Calculated properties

formula  symmetry  system  method  remark  κ_L at 300 K with 1 × 10¹⁷ defects/cm³ [W m-1 K-1]  phonon thermal conductivity at 300 K and a defect density of 1 × 10¹⁸ cm⁻³ [W m-1 K-1]  κ_ph (T = 300 K, n_def = 1 × 10¹⁹ cm⁻³) [W m-1 K-1]  lattice thermal conductivity (LTC) with 1 × 10^20 defects/cm^3 at T = 300 K [W m-1 K-1]
4H-SiC  P63mc  Sn on Si's site, 4H polytype, hexagonal (h) Si site, neutral, averaged over directions  r2SCAN + T-matrix and Boltzmann transport  this method missed its lab check  424  396  308  168